Simulation summary

Compound	Symmetry	Case	Functional	Remark	Result
TaSnS<sub>3</sub>Se	Pmc2<sub>1</sub>, orthorhombic	-	HSE06	doubtful: it includes the strain energy of another functional's geometry	ΔE<sub>f</sub> -0.5 eV/atom
ZrTe	P-6m2	-	r2SCAN	-	D(E) averaged from about 0.4 eV below to about 0.4 eV above E<sub>F</sub> 0.233 states/eV per atom
Re<sub>2</sub>S<sub>2</sub>TeSe	P-4m2, tetragonal	(2+2) SL	PET-MAD-S 1.6 (machine-learned potential)	-	average volume per atom 20 Å3/atom
PbTlSeBr	R3m, rhombohedral	-	rev-vdW-DF2	doubtful	electron effective mass m* 0.49 m_0
CrFe2Ru	I-4m2	-	PBEsol+DMFT	-	largest lasting magnetic moment of any d shell in the paramagnetic regime 0.774 μB; largest equal-time local magnetic moment of any d shell 2.067 μB; mass enhancement factor 1.846
Ba<sub>2</sub>ZrNbO<sub>6</sub>	Pmma, orthorhombic	(2+2) SL	PBEsol	-	average volume per atom 14 Å3/atom
V<sub>4</sub>MoWMnFe	Pm, monoclinic	(2+2) SL	PBEsol	-	average volume per atom 13 Å3/atom
FeNiZn<sub>4</sub>CdAg	Pmm2, orthorhombic	(2+2) SL	SOGGA	doubtful	net magnetization 0.3 Bohr magnetons per atom
AgNiIn<sub>2</sub>	P-6m2, hexagonal	-	SOGGA	-	ΔE<sub>f</sub> 0.0 eV/atom
Sc<sub>2</sub>ZrO	P6<sub>3</sub>/mmc, hexagonal	-	SevenNet-l3i5 (machine-learned potential)	doubtful: it relaxed to a cell whose proportions differ from the given one's by over 8%	average volume per atom 16 Å3/atom
Cd<sub>3</sub>Zn<sub>3</sub>Se<sub>2</sub>Te<sub>4</sub>	Pm, monoclinic	-	Stillinger-Weber (force field)	-	polycrystalline shear modulus in the Voigt-Reuss-Hill approximation 24.74 GPa; VRH Young's modulus 64.59 GPa; maximum zone-centre phonon frequency ω<sub>max</sub> of the modelled cell 295.6 cm^-1; isotropic Poisson ratio (VRH) 0.305; longitudinal sound velocity v<sub>l</sub> (polycrystalline) 3.923 km/s; transverse sound velocity v<sub>t</sub> of the polycrystalline aggregate 2.077 km/s
rutile RuO<sub>2</sub>	-	-	LDA	-	D(E) averaged from about 0.4 eV below to about 0.4 eV above E<sub>F</sub> 0.656 states/eV per atom